Relaxed structures from a DFT study of Al on Si's site next to Ti on Hf's site in HfSiO4 (I41/amd)

They can include metastable forms, forms that only their symmetry keeps from distorting, and reference structures, such as a clean host or a free molecule. Many lattices were held, and may come from another functional. Learned potentials proposed many of the starting structures, and made any amorphous part.

A supercell with the defect (1 Al, 15 Hf, 64 O, 15 Si and 1 Ti atoms, charge -1), relaxed in r2SCAN:
96
Lattice="-6.5812 -6.5812 -5.9708 -6.5812 6.5812 5.9708 -6.5812 6.5812 -5.9708" pbc="T T T"
O -13.178 0.43 -10.782
Si -13.166 1.645 -9.707
O -14.361 1.645 -8.608
O -11.945 1.646 -8.633
Hf -9.867 1.645 -8.216
O -9.887 -2.852 -7.803
O -9.873 -0.43 -7.79
O -9.874 3.72 -7.79
O -16.456 3.725 -7.745
O -13.165 3.762 -7.13
Si -9.875 -1.648 -6.713
Hf -13.163 1.645 -6.726
Si -16.456 4.95 -6.697
Si -9.875 4.939 -6.713
O -11.083 1.645 -6.31
O -8.659 1.645 -6.311
O -11.09 -1.656 -5.642
O -8.657 -1.654 -5.643
O -11.09 4.947 -5.642
O -8.657 4.945 -5.643
O -17.673 4.955 -5.623
O -15.239 4.954 -5.625
Hf -6.591 -1.646 -5.22
Si -9.871 1.645 -5.222
Hf -6.591 4.936 -5.22
Hf -13.159 4.961 -5.228
O -6.597 -3.721 -4.811
O -13.14 0.427 -4.83
O -6.596 0.432 -4.817
O -13.14 2.863 -4.831
O -6.596 2.858 -4.818
O -13.154 7.012 -4.822
O -9.866 0.429 -4.151
O -9.866 2.862 -4.151
O -16.436 7.015 -4.146
O -9.887 6.969 -4.053
Si -13.141 1.645 -3.755
Si -13.164 8.226 -3.755
Hf -9.875 -1.671 -3.705
Si -6.597 1.645 -3.735
Hf -16.456 4.939 -3.727
Hf -9.875 4.962 -3.705
O -7.794 -1.619 -3.312
O -5.371 -1.631 -3.312
O -14.38 4.936 -3.313
O -11.956 4.93 -3.314
O -7.793 4.909 -3.312
O -5.371 4.921 -3.312
O -14.372 1.645 -2.708
O -11.943 1.646 -2.658
O -5.377 1.645 -2.679
O -14.379 8.226 -2.668
O -7.79 1.645 -2.644
O -11.969 8.227 -2.648
Hf -9.878 8.227 -2.265
Si -6.583 -1.596 -2.232
Hf -9.851 1.645 -2.229
Hf -3.295 1.645 -2.24
Si -13.166 4.934 -2.238
Si -6.583 4.887 -2.232
O -9.874 -0.427 -1.813
O -3.305 -0.439 -1.833
O -9.875 3.718 -1.812
O -9.874 6.147 -1.775
O -6.586 -0.365 -1.166
O -13.161 3.722 -1.162
O -6.586 3.656 -1.166
O -13.165 6.147 -1.16
O -6.584 6.111 -1.16
O -13.165 10.306 -1.16
Hf -13.2 1.645 -0.768
Ti -6.515 1.645 -0.788
Hf -13.161 8.226 -0.755
Si -9.875 4.922 -0.727
O -4.666 1.646 -0.416
O -2.085 1.645 -0.446
O -11.056 1.645 -0.33
O -8.591 1.645 -0.333
O -11.093 8.226 -0.328
O -8.648 8.227 -0.323
O -11.092 4.916 0.348
O -8.658 4.918 0.346
Si -9.822 1.645 0.732
Al -3.349 1.646 0.738
Hf -6.578 4.911 0.742
Si -9.871 8.227 0.741
O -6.573 2.859 1.148
O -9.855 2.856 1.824
O -9.876 7.007 1.814
O -9.876 9.446 1.814
O -3.306 2.903 1.918
Hf -9.875 4.933 2.244
O -7.799 4.935 2.658
O -5.375 4.942 2.656
Si -6.585 4.937 3.733
O -6.579 6.149 4.808

A supercell with the defect (1 Al, 15 Hf, 64 O, 15 Si and 1 Ti atoms, charge -1), relaxed in HSE06:
96
Lattice="-6.5812 -6.5812 -5.9708 -6.5812 6.5812 5.9708 -6.5812 6.5812 -5.9708" pbc="T T T"
O -13.181 0.433 -10.784
Si -13.167 1.645 -9.706
O -14.359 1.645 -8.606
O -11.948 1.645 -8.63
Hf -9.866 1.645 -8.216
O -9.887 -2.85 -7.806
O -9.874 -0.433 -7.793
O -9.874 3.723 -7.793
O -16.455 3.728 -7.748
O -13.163 3.767 -7.127
Si -9.875 -1.649 -6.714
Hf -13.163 1.645 -6.725
Si -16.456 4.95 -6.697
Si -9.875 4.939 -6.713
O -11.081 1.646 -6.312
O -8.662 1.646 -6.313
O -11.087 -1.659 -5.64
O -8.659 -1.656 -5.641
O -11.087 4.948 -5.64
O -8.659 4.946 -5.641
O -17.671 4.955 -5.621
O -15.241 4.954 -5.623
Hf -6.591 -1.646 -5.219
Si -9.871 1.646 -5.222
Hf -6.591 4.936 -5.219
Hf -13.158 4.963 -5.228
O -6.599 -3.724 -4.813
O -13.14 0.43 -4.833
O -6.596 0.435 -4.819
O -13.14 2.861 -4.833
O -6.596 2.856 -4.819
O -13.153 7.016 -4.827
O -9.867 0.432 -4.149
O -9.867 2.859 -4.149
O -16.436 7.019 -4.144
O -9.888 6.971 -4.048
Si -13.14 1.645 -3.755
Si -13.164 8.226 -3.756
Hf -9.875 -1.673 -3.704
Si -6.598 1.645 -3.734
Hf -16.456 4.939 -3.727
Hf -9.875 4.964 -3.704
O -7.79 -1.618 -3.313
O -5.373 -1.63 -3.315
O -14.378 4.937 -3.315
O -11.958 4.931 -3.316
O -7.791 4.909 -3.313
O -5.374 4.921 -3.315
O -14.369 1.645 -2.706
O -11.946 1.645 -2.655
O -5.383 1.645 -2.673
O -14.377 8.226 -2.667
O -7.786 1.645 -2.639
O -11.973 8.226 -2.647
Hf -9.879 8.226 -2.266
Si -6.582 -1.594 -2.231
Hf -9.849 1.645 -2.227
Hf -3.294 1.645 -2.242
Si -13.166 4.935 -2.238
Si -6.582 4.885 -2.231
O -9.874 -0.43 -1.814
O -3.306 -0.441 -1.835
O -9.875 3.72 -1.814
O -9.874 6.143 -1.777
O -6.582 -0.363 -1.166
O -13.162 3.725 -1.16
O -6.583 3.654 -1.166
O -13.165 6.145 -1.157
O -6.583 6.104 -1.156
O -13.165 10.309 -1.157
Hf -13.204 1.646 -0.77
Ti -6.507 1.645 -0.79
Hf -13.161 8.227 -0.756
Si -9.874 4.921 -0.726
O -2.092 1.646 -0.452
O -4.674 1.645 -0.418
O -11.052 1.646 -0.332
O -8.592 1.646 -0.334
O -11.091 8.227 -0.329
O -8.65 8.227 -0.325
O -11.089 4.916 0.35
O -8.66 4.917 0.348
Si -9.821 1.646 0.73
Al -3.353 1.646 0.738
Hf -6.577 4.908 0.743
Si -9.871 8.227 0.74
O -6.572 2.855 1.144
O -9.855 2.854 1.827
O -9.876 7.01 1.816
O -9.876 9.443 1.816
O -3.307 2.901 1.923
Hf -9.875 4.933 2.244
O -7.797 4.935 2.656
O -5.377 4.941 2.655
Si -6.585 4.938 3.733
O -6.581 6.147 4.811

A supercell with the defect (1 Al, 15 Hf, 64 O, 15 Si and 1 Ti atoms, charge -1), relaxed in PBEsol:
96
Lattice="-6.5812 -6.5812 -5.9708 -6.5812 6.5812 5.9708 -6.5812 6.5812 -5.9708" pbc="T T T"
O -13.179 0.429 -10.792
Si -13.167 1.645 -9.707
O -14.364 1.646 -8.599
O -11.943 1.645 -8.623
Hf -9.867 1.645 -8.217
O -9.887 -2.854 -7.813
O -9.873 -0.428 -7.8
O -16.456 3.722 -7.755
O -9.873 3.718 -7.8
O -13.163 3.759 -7.121
Si -9.875 -1.649 -6.713
Hf -13.162 1.646 -6.726
Si -16.456 4.95 -6.698
Si -9.875 4.939 -6.713
O -11.086 1.646 -6.32
O -8.658 1.645 -6.321
O -11.092 -1.656 -5.631
O -8.655 -1.655 -5.633
O -11.092 4.946 -5.631
O -8.655 4.945 -5.633
O -17.676 4.956 -5.614
O -15.237 4.954 -5.616
Hf -6.591 -1.646 -5.219
Si -9.871 1.645 -5.223
Hf -6.591 4.937 -5.219
Hf -13.159 4.961 -5.229
O -6.597 -3.719 -4.821
O -13.14 0.425 -4.84
O -6.597 0.43 -4.826
O -13.14 2.866 -4.84
O -6.597 2.861 -4.826
O -13.154 7.012 -4.837
O -9.867 0.426 -4.142
O -9.866 2.864 -4.141
O -16.437 7.014 -4.138
O -9.886 6.968 -4.045
Si -13.141 1.645 -3.755
Si -13.162 8.227 -3.757
Hf -9.874 -1.672 -3.705
Si -6.597 1.645 -3.733
Hf -16.457 4.939 -3.727
Hf -9.874 4.962 -3.705
O -7.796 -1.619 -3.321
O -5.369 -1.631 -3.322
O -14.383 4.938 -3.323
O -11.954 4.931 -3.324
O -7.796 4.91 -3.32
O -5.369 4.922 -3.322
O -14.375 1.646 -2.698
O -5.376 1.645 -2.667
O -14.38 8.227 -2.66
O -11.941 1.645 -2.648
O -7.791 1.645 -2.63
O -11.966 8.226 -2.64
Hf -9.878 8.226 -2.263
Si -6.583 -1.595 -2.231
Hf -9.852 1.645 -2.229
Hf -3.297 1.645 -2.24
Si -13.166 4.935 -2.238
Si -6.583 4.886 -2.23
O -9.875 -0.425 -1.823
O -3.306 -0.436 -1.842
O -9.875 3.716 -1.823
O -9.874 6.149 -1.784
O -6.585 -0.362 -1.156
O -13.16 3.721 -1.153
O -6.586 3.653 -1.156
O -6.583 6.113 -1.15
O -13.166 6.15 -1.15
O -13.166 10.303 -1.15
Hf -13.201 1.646 -0.768
Ti -6.518 1.645 -0.787
Hf -13.162 8.227 -0.755
Si -9.875 4.921 -0.727
O -2.083 1.646 -0.453
O -4.667 1.645 -0.424
O -11.059 1.646 -0.339
O -8.588 1.646 -0.342
O -11.096 8.227 -0.337
O -8.646 8.227 -0.333
O -11.095 4.916 0.357
O -8.656 4.917 0.355
Si -9.822 1.646 0.73
Al -3.35 1.645 0.737
Hf -6.578 4.911 0.742
Si -9.872 8.227 0.741
O -6.573 2.86 1.135
O -9.856 2.858 1.833
O -9.877 7.004 1.823
O -9.877 9.448 1.824
O -3.305 2.903 1.926
Hf -9.876 4.933 2.243
O -7.802 4.935 2.648
O -5.372 4.941 2.647
Si -6.585 4.937 3.733
O -6.58 6.152 4.818

A supercell with the defect (1 Al, 15 Hf, 64 O, 15 Si and 1 Ti atoms, charge -1), relaxed in RPBE:
96
Lattice="-6.5812 -6.5812 -5.9708 -6.5812 6.5812 5.9708 -6.5812 6.5812 -5.9708" pbc="T T T"
O -13.179 0.425 -10.781
Si -13.167 1.645 -9.707
O -14.368 1.645 -8.609
O -11.939 1.645 -8.634
Hf -9.867 1.645 -8.217
O -9.888 -2.859 -7.802
O -9.874 -0.424 -7.79
O -9.874 3.714 -7.79
O -16.456 3.717 -7.746
O -13.164 3.754 -7.132
Si -9.875 -1.649 -6.713
Hf -13.162 1.645 -6.727
Si -16.457 4.949 -6.698
Si -9.875 4.939 -6.713
O -11.089 1.646 -6.31
O -8.654 1.645 -6.311
O -11.095 -1.656 -5.642
O -8.651 -1.656 -5.644
O -11.096 4.946 -5.642
O -8.651 4.946 -5.643
O -17.68 4.955 -5.624
O -15.233 4.953 -5.627
Hf -6.591 -1.646 -5.219
Si -9.871 1.645 -5.223
Hf -6.591 4.936 -5.219
Hf -13.159 4.96 -5.229
O -6.598 -3.715 -4.81
O -13.14 0.421 -4.829
O -6.597 0.427 -4.816
O -13.14 2.87 -4.829
O -6.597 2.864 -4.816
O -13.154 7.008 -4.825
O -9.866 0.422 -4.152
O -9.866 2.868 -4.152
O -16.437 7.01 -4.148
O -9.885 6.964 -4.058
Si -13.14 1.645 -3.754
Si -13.163 8.226 -3.756
Hf -9.875 -1.671 -3.706
Si -6.596 1.645 -3.733
Hf -16.457 4.939 -3.727
Hf -9.875 4.961 -3.705
O -7.799 -1.618 -3.31
O -5.365 -1.632 -3.311
O -14.387 4.936 -3.312
O -11.95 4.93 -3.314
O -7.799 4.909 -3.31
O -5.365 4.923 -3.311
O -14.379 1.645 -2.708
O -11.936 1.645 -2.658
O -5.37 1.645 -2.679
O -14.383 8.226 -2.669
O -11.962 8.226 -2.65
O -7.795 1.645 -2.641
Hf -9.878 8.226 -2.265
Si -6.583 -1.595 -2.23
Hf -9.851 1.645 -2.23
Hf -3.295 1.645 -2.239
Si -13.166 4.934 -2.238
Si -6.583 4.886 -2.23
O -9.876 -0.422 -1.812
O -3.307 -0.432 -1.831
O -9.876 3.712 -1.812
O -9.874 6.154 -1.774
O -6.587 -0.358 -1.165
O -6.588 3.649 -1.165
O -13.159 3.717 -1.163
O -6.583 6.118 -1.161
O -13.166 6.154 -1.16
O -13.166 10.3 -1.16
Hf -13.199 1.646 -0.767
Ti -6.519 1.645 -0.785
Hf -13.162 8.227 -0.755
Si -9.875 4.922 -0.727
O -4.671 1.645 -0.413
O -2.079 1.646 -0.441
O -11.063 1.646 -0.328
O -8.582 1.646 -0.332
O -11.099 8.227 -0.327
O -8.642 8.227 -0.323
O -11.099 4.916 0.347
O -8.652 4.918 0.345
Si -9.821 1.645 0.73
Al -3.35 1.645 0.736
Hf -6.578 4.912 0.743
Si -9.871 8.226 0.74
O -6.573 2.864 1.146
O -9.856 2.862 1.823
O -9.875 7.001 1.813
O -9.876 9.452 1.813
O -3.304 2.907 1.913
Hf -9.876 4.933 2.244
O -7.806 4.937 2.659
O -5.369 4.942 2.657
Si -6.585 4.938 3.733
O -6.578 6.155 4.809
